Relaxed structures from a DFT study of these cases:
- an O vacancy with added H near the interface of HfO2/SiO2 on Si(001) (model 2)
- an O vacancy near the interface of HfO2/SiO2 on Si(001) (model 2)

They can include metastable forms and reference structures, such as a clean host or a free molecule. Learned potentials proposed many of the starting structures, and made any amorphous part.

A periodic cell (H4Hf33O129Si122, charge +1, net moment 1 μB), relaxed in r2SCAN:
288
Lattice="10.8885 0 0 0 10.8885 0 -0.2638 -0.329 39.0348" pbc="T T T"
O 7.987 8.037 0.233
O 2.787 8.123 0.287
O 2.709 2.631 0.385
Si 7.407 1.681 0.637
Si 1.698 6.944 0.597
Si 9.062 9.228 0.564
Si 1.615 1.475 0.738
Si 9.023 3.498 0.726
Si 6.865 6.929 0.678
Si 3.787 3.772 0.814
Si 3.891 9.247 0.751
Si 10.823 8.078 1.762
Si 5.514 2.576 1.879
Si 8.069 5.292 1.925
Si 10.815 2.592 1.98
Si 2.66 5.372 2.099
Si 5.409 8.088 2.105
Si 2.716 10.784 2.06
Si 8.14 10.818 2.065
Si 9.505 6.694 3.219
Si 4.138 1.261 3.332
Si 6.742 3.976 3.346
Si 1.264 9.399 3.284
Si 9.563 1.211 3.414
Si 1.252 4 3.368
Si 4.065 6.691 3.43
Si 6.747 9.49 3.417
Si 2.714 2.635 4.672
Si 8.146 2.619 4.703
Si 10.808 5.377 4.717
Si 2.65 8.075 4.703
Si 8.164 8.061 4.665
Si 5.416 5.313 4.763
Si 0.002 10.74 4.761
Si 5.399 10.815 4.797
Si 1.376 1.254 6.057
Si 6.791 1.286 6.101
Si 4.04 3.975 6.103
Si 9.48 3.993 6.082
Si 1.312 6.715 6.076
Si 6.797 6.707 6.057
Si 4.012 9.426 6.091
Si 9.497 9.402 6.091
Si -0.003 2.621 7.415
Si 2.682 5.36 7.449
Si 5.409 8.056 7.426
Si 5.433 2.639 7.474
Si 8.132 5.359 7.458
Si -0.029 8.062 7.472
Si 2.689 10.797 7.475
Si 8.139 10.789 7.45
Si 4.074 1.262 8.806
Si 9.513 1.275 8.79
Si 1.336 3.989 8.801
Si 6.789 4.012 8.843
Si 4.053 6.711 8.822
Si 9.495 6.706 8.823
Si 1.319 9.437 8.837
Si 6.77 9.414 8.792
Si 2.73 2.645 10.155
Si 8.205 2.666 10.188
Si -0.041 5.332 10.173
Si 5.416 5.361 10.214
Si 2.696 8.081 10.202
Si 8.131 8.071 10.185
Si 5.427 10.781 10.16
Si 10.816 10.786 10.191
Si 1.317 1.304 11.451
Si 6.83 1.26 11.458
Si 1.297 6.696 11.52
Si 4.085 3.968 11.575
Si 9.544 4.021 11.63
Si 6.797 6.716 11.572
Si 9.447 9.432 11.589
Si 4.072 9.453 11.555
Si 2.643 -0.028 12.816
Si 8.097 -0.034 12.943
Si 0.097 2.642 12.94
Si 5.539 2.575 12.874
Si 2.664 5.348 12.877
Si -0.085 8.02 12.919
Si 5.466 8.111 12.929
Si 8.137 5.376 13.005
Si 1.307 9.453 14.135
Si 4.034 1.306 14.155
Si 9.57 1.301 14.236
Si 4.068 6.695 14.169
Si 6.847 3.911 14.355
Si 1.449 3.98 14.394
Si 9.459 6.736 14.438
Si 6.709 9.545 14.369
Si 5.044 4.979 15.403
Si 2.783 8.193 15.419
Si 3.478 3.186 15.498
Si 10.7 10.596 15.527
Si 4.877 10.54 15.604
Si 8.522 2.802 15.71
Si 10.701 5.102 15.669
Si 8.336 8.496 15.712
O 3.86 9.303 15.985
O 9.561 9.528 16.064
O 9.594 3.967 16.183
O 1.9 7.444 16.568
H 0.471 0.298 16.723
H 5.316 5.334 16.825
O 5.06 0.426 17.022
O 8.064 1.929 17.005
O 3.854 2.776 17.061
O 7.562 8.283 17.145
Si 0.974 6.323 17.315
Si 4.645 1.689 17.965
O 10.686 7.117 18.117
O 1.983 5.48 18.31
Si 7.582 1.399 18.475
O 7.51 10.645 18.474
Si 7.492 9.029 18.596
O 6.077 2.038 18.663
O 3.75 7.297 18.879
O 3.533 1.429 19.13
O 4.007 9.853 19.256
O 6.18 8.448 19.381
O 8.775 8.489 19.437
Si 2.937 6.03 19.515
Si 10.227 7.746 19.537
O 8.627 1.905 19.583
Si 4.589 8.417 19.704
O 4.09 5.065 20.101
Si 3.563 0.209 20.168
O 0.502 8.626 20.158
O 10.412 3.697 20.532
O 9.859 6.478 20.534
O 6.699 5.657 20.723
O 1.894 6.385 20.741
Si 9.617 2.292 20.834
O 2.163 10.656 20.894
O 10.701 1.053 21.017
Si 5.295 4.994 21.197
O 4.072 8.211 21.241
O 4.564 0.547 21.367
O 5.441 3.438 21.596
Hf 1.892 8.344 21.597
Hf 8.17 6.563 21.673
Hf 0.201 5.136 21.783
O 6.926 10.351 21.784
Si 0.989 0.416 21.912
O 8.723 2.339 22.194
O 9.014 8.558 22.304
Si 5.555 0.044 22.506
O 6.713 7.794 22.561
O 0.643 9.859 22.62
O 4.96 5.625 22.716
Si 7.571 9.193 22.72
O 9.126 5.305 22.781
O 1.643 1.423 22.95
O 0.502 7.192 22.887
O -0.03 3.586 23.005
O 2.005 4.899 23.069
O 2.815 8.019 23.406
O 5.918 1.31 23.483
Hf 5.341 3.451 23.542
O 5.086 9.737 23.499
Hf 4.828 7.626 23.578
Hf 9.088 3.277 23.904
Hf 10.402 8.71 23.978
Hf 1.58 3.08 24.09
O 7.133 3.874 24.212
O 7.756 9.795 24.211
O 3.646 2.741 24.3
Hf 1.917 6.428 24.415
O 8.936 7.621 24.905
O -0.153 2.346 25.187
O 3.746 6.495 25.166
O 6.079 7.456 25.217
Hf 6.661 0.413 25.282
O 8.246 1.808 25.255
O 0.555 5.134 25.275
O -0.011 10.153 25.365
O 0.648 7.731 25.557
O 5.183 4.366 25.813
O 9.026 4.432 25.882
O 2.014 3.331 26.106
Hf 9.927 6.27 26.095
O 5.792 1.958 26.186
Hf 9.798 0.772 26.277
Hf 7.499 8.536 26.301
Hf 3.892 2.753 26.405
Hf 7.119 3.599 26.369
O 5.65 10.032 26.404
O 8.195 10.461 26.566
Hf 5.136 6.287 26.732
Hf 0.196 3.657 26.999
Hf 1.17 9.352 27.1
O 3.075 8.796 27.188
O 3.329 0.986 27.266
O 8.957 7.545 27.416
O 6.799 5.224 27.506
O 9.727 2.268 27.665
O 0.085 0.011 27.847
O 10.682 5.494 27.827
O 6.282 7.775 27.755
Hf 4.462 10.136 28.113
O 3.813 6.216 28.246
O 7.241 2.799 28.281
O 3.859 3.527 28.303
O 0.742 7.959 28.439
O 1.11 2.7 28.505
O 6.454 10.136 29.031
Hf 2.906 1.913 29.175
O 2.324 9.997 29.21
Hf 9.909 7.104 29.253
Hf 2.712 7.733 29.274
O 4.597 0.837 29.441
Hf 10.524 1.346 29.425
Hf 7.154 4.491 29.495
O 8.614 0.761 29.64
Hf 6.6 1.272 29.554
O 4.472 8.608 29.607
O 8.864 5.428 29.715
Hf 6.43 8.146 29.782
Hf 4.132 4.812 29.991
O 5.937 6.053 29.963
O 8.566 8.437 30.022
O 5.635 3.208 30.24
O 1.519 1.243 30.479
O 2.723 6.058 30.537
O 2.887 3.303 30.798
O 10.507 10.474 30.791
O 10.496 2.835 31.006
O -0.168 6.417 30.966
O 1.788 8.218 31.092
Hf 1.641 10.185 31.183
Hf 8.526 10.307 31.23
O 7.838 3.797 31.346
O 6.984 1.103 31.497
Hf 9.692 4.699 31.542
O 6.796 9.144 31.638
Hf 1.381 2.725 32.005
O 4.955 4.778 32.124
O 3.385 10.363 32.066
Hf 1.531 6.518 32.248
Hf 6.123 2.888 32.291
O 0.78 4.572 32.485
O 5.309 7.469 32.661
O 4.631 1.662 32.827
O 1.143 0.757 32.915
Si 6.183 8.76 33.105
Si 4.718 6.025 33.17
O 8.857 10.359 33.21
Si 4.202 0.172 33.256
O 9.018 5.365 33.266
O 3.144 6.209 33.383
O 0.562 7.608 33.587
O 5.371 10.024 33.711
O 6.541 3.324 34.171
O 7.397 8.451 34.154
Si 1.699 0.944 34.424
O 1.618 2.64 34.393
O 5.594 5.767 34.498
O 3.185 0.365 34.553
Si 8.547 9.552 34.579
Si 9.254 5.15 34.836
O 10.213 3.828 35.02
Si 0.027 7.66 35.088
Si 6.4 4.55 35.188
O 9.907 8.925 35.228
Si 0.829 3.59 35.527
O 10.032 6.375 35.523
O 0.793 0.422 35.652
O 7.885 4.977 35.669
O 1.655 4.93 35.776
O 7.919 10.424 35.824
O 1.326 7.573 36.108
O 5.518 4.286 36.527
Si 1.952 6.208 36.734
O 0.773 2.697 36.88
O 3.572 6.231 36.936
Si 0.271 1.159 37.002
O 9.559 1.112 37.113
Si 8.381 0.011 37.287
Si 4.716 5.24 37.541
O 7.162 0.714 38.134
O 1.195 5.932 38.171
O 9.02 9.684 38.187
O 0.892 0.499 38.344
H 9.145 3.562 38.381
O 5.785 6.123 38.393
O 3.97 4.191 38.505
H 4.258 9.51 38.58

A periodic cell (H4Hf33O129Si122), relaxed in r2SCAN:
288
Lattice="10.8885 0 0 0 10.8885 0 -0.2638 -0.329 39.0348" pbc="T T T"
O 7.992 8.034 0.229
O 2.796 8.122 0.282
O 2.709 2.63 0.38
Si 1.702 6.948 0.613
Si 9.068 9.222 0.586
Si 7.405 1.673 0.66
Si 6.874 6.929 0.703
Si 1.614 1.48 0.763
Si 9.019 3.489 0.751
Si 3.792 3.765 0.825
Si 3.894 9.245 0.773
Si 10.827 8.074 1.765
Si 5.513 2.576 1.883
Si 8.071 5.29 1.938
Si 10.818 2.589 1.997
Si 2.667 5.369 2.096
Si 5.415 8.086 2.117
Si 2.715 10.784 2.069
Si 8.145 10.811 2.073
Si 9.51 6.691 3.234
Si 4.14 1.26 3.346
Si 1.267 9.394 3.298
Si 9.566 1.204 3.429
Si 1.257 4.002 3.381
Si 6.743 3.97 3.359
Si 4.068 6.685 3.441
Si 6.749 9.49 3.436
Si 2.716 2.634 4.675
Si 8.148 2.613 4.707
Si 10.813 5.375 4.724
Si 2.653 8.068 4.705
Si 8.166 8.061 4.668
Si 5.417 5.309 4.768
Si 0.005 10.735 4.768
Si 5.398 10.812 4.804
Si 1.38 1.252 6.065
Si 6.793 1.282 6.111
Si 4.042 3.97 6.114
Si 9.482 3.988 6.091
Si 1.316 6.712 6.087
Si 6.801 6.704 6.065
Si 4.013 9.42 6.1
Si 9.499 9.398 6.103
Si -0.001 2.616 7.416
Si 5.411 8.051 7.427
Si 5.436 2.634 7.476
Si 2.684 5.356 7.452
Si 8.134 5.353 7.459
Si -0.025 8.058 7.474
Si 2.691 10.792 7.477
Si 8.139 10.785 7.452
Si 4.077 1.257 8.813
Si 9.515 1.269 8.795
Si 1.339 3.983 8.807
Si 6.79 4.008 8.85
Si 4.056 6.706 8.829
Si 9.498 6.701 8.828
Si 1.321 9.433 8.843
Si 6.77 9.409 8.798
Si 2.732 2.639 10.154
Si 8.206 2.661 10.185
Si -0.04 5.326 10.172
Si 5.416 5.354 10.215
Si 2.699 8.078 10.201
Si 8.134 8.066 10.182
Si 5.428 10.774 10.16
Si 10.816 10.78 10.19
Si 1.32 1.295 11.454
Si 6.834 1.254 11.459
Si 1.299 6.69 11.521
Si 4.087 3.96 11.58
Si 9.545 4.014 11.633
Si 6.799 6.712 11.573
Si 4.073 9.447 11.561
Si 9.449 9.423 11.593
Si 2.642 -0.035 12.814
Si 8.099 -0.041 12.939
Si 0.097 2.635 12.934
Si 5.541 2.566 12.87
Si 2.665 5.342 12.874
Si -0.083 8.013 12.916
Si 5.468 8.103 12.926
Si 8.136 5.368 13.001
Si 1.308 9.444 14.14
Si 4.035 1.298 14.158
Si 9.572 1.295 14.237
Si 4.068 6.69 14.17
Si 6.845 3.903 14.355
Si 1.447 3.974 14.393
Si 9.457 6.731 14.437
Si 6.71 9.539 14.371
Si 5.038 4.967 15.398
Si 2.789 8.188 15.415
Si 3.472 3.177 15.489
Si 10.698 10.588 15.524
Si 4.88 10.532 15.598
Si 8.523 2.798 15.701
Si 10.698 5.094 15.656
Si 8.337 8.491 15.704
O 3.862 9.297 15.998
O 9.558 9.523 16.077
O 9.593 3.963 16.193
O 1.917 7.439 16.583
H 0.468 0.289 16.722
H 5.303 5.317 16.824
O 5.065 0.41 17.03
O 8.069 1.925 17.009
O 3.848 2.767 17.062
O 7.565 8.276 17.15
Si 0.974 6.318 17.299
Si 4.644 1.68 17.953
O 10.689 7.118 18.113
O 1.968 5.478 18.325
Si 7.579 1.395 18.467
O 7.52 10.639 18.494
Si 7.493 9.022 18.591
O 6.074 2.029 18.667
O 3.751 7.289 18.904
O 3.537 1.423 19.133
O 4.007 9.843 19.278
O 6.184 8.444 19.394
Si 2.926 6.022 19.519
Si 10.228 7.739 19.527
O 8.764 8.465 19.454
O 8.616 1.908 19.59
Si 4.596 8.41 19.719
O 4.071 5.052 20.119
Si 3.563 0.21 20.171
O 0.496 8.62 20.165
O 10.417 3.686 20.546
O 9.866 6.469 20.53
O 6.68 5.65 20.727
Si 9.612 2.283 20.831
O 1.891 6.383 20.757
O 2.161 10.654 20.899
O 10.694 1.042 21.014
Si 5.279 4.987 21.207
O 4.081 8.206 21.262
O 4.548 0.55 21.385
O 5.427 3.436 21.621
Hf 8.159 6.57 21.645
Hf 1.89 8.345 21.594
Hf 0.194 5.138 21.778
O 6.918 10.361 21.793
Si 0.983 0.412 21.911
O 8.732 2.331 22.203
O 9.004 8.564 22.299
Si 5.55 0.057 22.516
O 6.708 7.797 22.558
O 0.638 9.854 22.619
O 4.951 5.628 22.727
Si 7.561 9.197 22.722
O 9.104 5.31 22.762
O 0.495 7.19 22.895
O 1.625 1.426 22.951
O -0.035 3.613 23.03
O 2.014 4.897 23.082
O 2.807 8.028 23.413
O 5.914 1.319 23.495
O 5.093 9.748 23.518
Hf 5.324 3.461 23.567
Hf 4.822 7.632 23.575
Hf 9.078 3.282 23.903
Hf 10.376 8.706 23.958
Hf 1.581 3.078 24.099
O 7.127 3.88 24.223
O 7.761 9.793 24.215
O 3.64 2.727 24.318
Hf 1.916 6.427 24.413
O 8.93 7.61 24.906
O -0.151 2.354 25.201
O 3.745 6.508 25.168
O 6.081 7.455 25.218
Hf 6.646 0.409 25.287
O 8.239 1.81 25.253
O 0.553 5.154 25.289
O -0.046 10.163 25.331
O 0.644 7.749 25.567
O 5.177 4.353 25.828
O 9.03 4.428 25.893
O 2.016 3.351 26.112
Hf 9.917 6.265 26.104
O 5.796 1.948 26.215
Hf 9.785 0.781 26.276
Hf 7.488 8.54 26.311
Hf 3.876 2.724 26.448
Hf 7.119 3.593 26.376
O 5.648 10.012 26.407
O 8.181 10.47 26.571
Hf 5.149 6.272 26.725
Hf 0.205 3.659 27.015
Hf 1.125 9.336 27.026
O 3.313 0.94 27.218
O 3.022 8.811 27.261
O 8.979 7.58 27.413
O 6.817 5.23 27.497
O 9.731 2.268 27.67
O 0.077 -0.012 27.828
O 10.699 5.512 27.837
O 6.286 7.764 27.769
Hf 4.473 10.142 28.135
O 3.798 6.164 28.208
O 7.27 2.818 28.291
O 3.827 3.44 28.341
O 1.119 2.653 28.497
O 0.753 8.036 28.475
O 6.44 10.112 29.059
Hf 2.842 1.742 29.193
Hf 2.723 7.656 29.228
Hf 9.903 7.147 29.26
O 2.45 10.317 29.287
O 4.672 0.899 29.36
Hf 10.509 1.332 29.434
Hf 6.638 1.289 29.55
Hf 7.152 4.516 29.503
O 8.623 0.711 29.606
O 4.436 8.586 29.595
O 8.856 5.474 29.714
Hf 6.405 8.14 29.809
Hf 4.103 4.707 29.998
O 5.896 6.035 29.954
O 8.536 8.43 30.036
O 5.668 3.2 30.252
O 2.687 5.997 30.486
O 1.423 1.273 30.551
O 2.895 3.214 30.83
O 10.508 10.437 30.792
O 10.461 2.864 31.002
O -0.166 6.472 30.963
O 1.862 8.238 31.034
Hf 1.664 10.209 31.211
Hf 8.526 10.305 31.248
O 7.848 3.835 31.348
O 7.045 1.119 31.491
Hf 9.696 4.74 31.534
O 6.785 9.169 31.652
Hf 1.348 2.736 32.03
O 4.951 4.742 32.131
O 3.406 10.399 32.091
Hf 1.546 6.551 32.22
Hf 6.164 2.892 32.311
O 0.784 4.611 32.461
O 5.364 7.436 32.622
O 1.147 0.75 32.944
O 4.731 1.63 32.881
Si 6.2 8.739 33.118
Si 4.736 6.012 33.153
O 8.854 10.365 33.223
Si 4.231 0.165 33.301
O 9.024 5.401 33.255
O 3.164 6.236 33.335
O 0.607 7.657 33.566
O 5.354 9.964 33.754
O 6.591 3.356 34.176
O 7.426 8.436 34.151
O 1.609 2.652 34.394
Si 1.708 0.955 34.45
O 5.591 5.771 34.493
O 3.201 0.391 34.577
Si 8.561 9.551 34.596
Si 9.268 5.183 34.825
O 10.215 3.852 35.001
Si 0.071 7.685 35.075
Si 6.42 4.576 35.201
O 9.941 8.942 35.216
Si 0.823 3.607 35.538
O 10.07 6.4 35.489
O 0.811 0.431 35.676
O 7.9 5.035 35.663
O 1.658 4.941 35.777
O 7.92 10.402 35.841
O 1.364 7.581 36.09
O 5.543 4.3 36.532
Si 1.968 6.215 36.748
O 0.753 2.71 36.881
O 3.588 6.222 36.935
Si 0.265 1.166 37.024
O 9.553 1.106 37.097
Si 8.381 0.002 37.31
Si 4.727 5.235 37.564
O 7.164 0.71 38.144
O 1.197 5.949 38.169
O 9.031 9.679 38.198
O 0.882 0.511 38.361
H 9.138 3.547 38.402
O 5.791 6.117 38.412
O 3.972 4.171 38.496
H 4.266 9.513 38.605

A periodic cell (H4Hf33O129Si122, charge +2), relaxed in HSE06:
288
Lattice="10.8885 0 0 0 10.8885 0 -0.2638 -0.329 39.0348" pbc="T T T"
O 7.983 8.042 0.233
O 2.761 8.136 0.296
O 2.693 2.64 0.394
Si 1.678 6.957 0.62
Si 9.047 9.235 0.583
Si 7.386 1.693 0.664
Si 6.86 6.943 0.688
Si 1.6 1.492 0.765
Si 8.998 3.503 0.751
Si 3.772 3.775 0.832
Si 3.866 9.259 0.755
Si 10.804 8.089 1.756
Si 5.496 2.588 1.877
Si 8.051 5.306 1.926
Si 10.798 2.605 1.986
Si 2.646 5.381 2.096
Si 5.394 8.104 2.091
Si 2.7 10.796 2.061
Si 8.124 10.825 2.064
Si 9.489 6.707 3.214
Si 4.122 1.275 3.329
Si 6.722 3.988 3.339
Si 1.244 9.409 3.276
Si 9.547 1.219 3.408
Si 1.231 4.017 3.367
Si 4.053 6.704 3.417
Si 6.723 9.505 3.412
Si 2.695 2.651 4.644
Si 8.144 8.078 4.634
Si 8.128 2.628 4.672
Si 5.396 5.328 4.739
Si 10.788 5.394 4.698
Si 2.635 8.087 4.669
Si -0.014 10.75 4.74
Si 5.378 10.828 4.777
Si 1.359 1.269 6.025
Si 9.457 4.004 6.05
Si 1.298 6.736 6.046
Si 6.78 6.723 6.023
Si 6.772 1.301 6.073
Si 4.019 3.991 6.075
Si 3.989 9.437 6.06
Si 9.476 9.415 6.063
Si -0.024 2.634 7.363
Si 5.413 2.656 7.427
Si 2.66 5.378 7.403
Si 8.11 5.37 7.406
Si -0.041 8.082 7.425
Si 5.389 8.07 7.374
Si 2.67 10.811 7.427
Si 8.117 10.802 7.404
Si 9.492 1.291 8.736
Si 1.312 4.002 8.744
Si 6.747 9.425 8.74
Si 4.053 1.277 8.753
Si 6.765 4.031 8.793
Si 4.032 6.732 8.77
Si 9.483 6.713 8.757
Si 1.3 9.463 8.792
Si 10.795 -0.074 10.13
Si 2.705 2.664 10.081
Si 8.178 2.678 10.116
Si -0.065 5.341 10.104
Si 5.385 5.376 10.147
Si 2.68 8.106 10.138
Si 8.127 8.079 10.096
Si 5.405 10.798 10.09
Si 1.298 1.337 11.393
Si 6.803 1.277 11.386
Si 1.275 6.709 11.435
Si 4.055 3.979 11.5
Si 6.786 6.736 11.476
Si 9.428 9.443 11.501
Si 4.05 9.485 11.49
Si 9.517 4.028 11.56
Si 2.617 0.005 12.743
Si 8.083 -0.027 12.834
Si 5.496 2.586 12.783
Si 2.643 5.371 12.785
Si 10.797 8.043 12.814
Si 5.485 8.149 12.813
Si 0.049 2.66 12.892
Si 8.074 5.341 12.911
Si 4.104 6.708 14.012
Si 4.004 1.341 14.093
Si 1.282 9.478 14.051
Si 9.54 1.268 14.166
Si 6.788 3.882 14.291
Si 1.492 3.987 14.347
Si 9.353 6.826 14.293
Si 6.693 9.595 14.273
Si 10.439 4.966 15.159
Si 2.871 8.254 15.194
Si 5.026 5.021 15.317
Si 3.509 3.208 15.464
Si 4.891 10.601 15.517
Si 10.676 10.581 15.466
Si 8.417 2.697 15.631
Si 8.278 8.545 15.626
O 3.894 9.336 15.882
O 9.497 3.943 15.979
O 9.544 9.502 16.008
O 2.042 7.398 16.354
H 0.437 0.281 16.669
H 5.293 5.408 16.732
O 5.067 0.454 16.961
O 8.103 1.885 17.007
O 3.923 2.823 17.02
O 7.51 8.265 17.047
Si 1.712 6.937 17.81
Si 4.685 1.713 17.918
O 0.193 7.308 18.195
O 2.059 5.424 18.338
Si 7.607 1.346 18.473
Si 7.412 8.965 18.509
O 7.489 10.583 18.473
O 6.115 2.011 18.638
O 3.193 7.405 18.761
O 3.793 9.929 19.03
O 3.575 1.517 19.104
O 5.948 8.413 19.119
O 8.716 8.355 19.321
Si 4.364 8.512 19.483
O 8.637 1.824 19.608
Si 10.239 7.754 19.564
Si 2.916 5.914 19.656
O 4.298 5.272 20.03
Si 3.503 0.25 20.076
O 0.433 8.652 20.291
O 9.886 6.442 20.492
O 10.394 3.659 20.561
O 2.125 -0.115 20.846
O 6.813 5.555 20.827
O 1.859 6.261 20.811
Si 9.575 2.276 20.89
O 3.884 8.229 20.977
O 4.629 0.369 21.21
O 10.643 1.042 21.17
Si 5.349 5.054 21.297
O 5.306 3.493 21.667
Hf 8.248 6.523 21.727
Hf 1.863 8.325 21.687
O 6.954 10.139 21.677
Hf 0.21 5.065 21.837
Si 1.016 0.444 21.965
O 8.634 2.401 22.211
O 9.095 8.52 22.329
Si 5.574 10.695 22.364
O 4.898 5.844 22.632
O 6.813 7.699 22.664
Si 7.642 9.112 22.73
O 0.749 9.871 22.692
O 9.225 5.298 22.842
O 0.535 7.192 22.941
O 1.72 1.43 22.986
O -0.023 3.481 23.018
O 1.966 4.879 23.105
O 5.981 1.053 23.348
O 2.895 7.919 23.383
O 5.037 9.572 23.363
Hf 5.463 2.999 23.545
Hf 4.903 7.539 23.719
Hf 9.099 3.3 23.95
Hf 1.601 3.079 24.138
Hf 10.467 8.718 24.07
O 7.091 3.893 24.192
O 7.755 9.817 24.168
O 3.668 2.855 24.314
Hf 1.961 6.411 24.464
O 8.985 7.676 24.972
Hf 6.759 0.376 25.289
O 8.279 1.821 25.28
O -0.127 2.354 25.251
O 0.593 5.111 25.327
O 3.778 6.502 25.27
O 6.154 7.42 25.342
O 0.049 10.158 25.451
O 0.694 7.71 25.573
O 5.755 2.043 25.77
O 9.018 4.468 25.836
O 2.051 3.295 26.148
O 5.194 4.397 26.075
Hf 9.967 6.274 26.137
Hf 9.847 0.794 26.339
Hf 7.124 3.644 26.371
Hf 7.53 8.52 26.417
O 5.71 10.075 26.44
Hf 3.928 2.785 26.464
O 8.254 10.453 26.555
Hf 5.169 6.293 26.866
Hf 0.238 3.649 27.059
O 3.122 8.79 27.244
Hf 1.225 9.391 27.238
O 3.437 0.996 27.317
O 6.939 5.264 27.549
O 8.997 7.541 27.466
O 9.727 2.306 27.714
O 0.099 0.053 27.907
O 10.677 5.474 27.856
O 6.302 7.802 27.861
O 7.095 2.74 28.211
Hf 4.495 10.118 28.174
O 3.821 6.201 28.339
O 3.856 3.511 28.384
O 0.757 7.937 28.483
O 1.132 2.682 28.551
O 6.465 10.127 29.091
Hf 2.93 1.899 29.238
O 2.295 9.988 29.214
Hf 9.907 7.096 29.323
Hf 2.723 7.713 29.348
O 4.597 0.797 29.523
Hf 10.524 1.367 29.498
Hf 7.169 4.464 29.51
Hf 6.595 1.255 29.617
O 8.613 0.785 29.677
O 4.474 8.607 29.676
O 8.871 5.422 29.77
Hf 6.426 8.129 29.9
O 5.964 6.009 29.99
Hf 4.137 4.786 30.079
O 8.555 8.416 30.083
O 5.662 3.187 30.286
O 1.525 1.236 30.53
O 2.73 6.05 30.601
O 10.5 10.498 30.831
O 2.904 3.274 30.864
O -0.155 6.412 31.014
O 10.509 2.832 31.063
O 1.795 8.226 31.139
Hf 1.625 10.193 31.252
Hf 8.521 10.333 31.302
O 7.86 3.765 31.352
O 7.019 1.092 31.552
Hf 9.699 4.697 31.595
O 6.801 9.176 31.699
Hf 1.386 2.72 32.071
O 3.373 10.386 32.108
O 4.97 4.764 32.163
Hf 1.541 6.522 32.311
Hf 6.156 2.877 32.352
O 0.793 4.574 32.519
O 5.373 7.442 32.645
O 4.687 1.632 32.88
O 1.141 0.747 32.962
Si 4.75 6.024 33.201
Si 6.191 8.75 33.159
Si 4.203 0.163 33.309
O 9.005 5.352 33.302
O 8.862 10.358 33.26
O 3.182 6.235 33.402
O 0.57 7.623 33.625
O 5.331 9.973 33.762
O 6.56 3.335 34.212
O 7.405 8.454 34.195
O 1.607 2.638 34.416
Si 1.695 0.943 34.476
O 5.628 5.777 34.518
O 3.185 0.38 34.592
Si 8.55 9.556 34.635
Si 9.254 5.15 34.875
O 10.216 3.833 35.037
Si 0.032 7.665 35.128
Si 6.41 4.556 35.236
O 9.912 8.927 35.26
O 10.031 6.381 35.536
Si 0.825 3.595 35.563
O 0.79 0.421 35.691
O 7.893 4.976 35.712
O 1.648 4.933 35.8
O 7.91 10.429 35.857
O 1.329 7.569 36.132
O 5.505 4.294 36.545
Si 1.949 6.207 36.773
O 0.763 2.695 36.9
Si 0.255 1.161 37.039
O 3.566 6.226 36.954
O 9.544 1.12 37.119
Si 8.365 0.026 37.324
Si 4.709 5.243 37.573
O 7.147 0.735 38.153
O 1.181 5.937 38.192
O 9.008 9.7 38.208
O 0.87 0.508 38.375
H 9.114 3.56 38.403
O 5.782 6.125 38.404
O 3.966 4.191 38.522
H 4.225 9.524 38.58
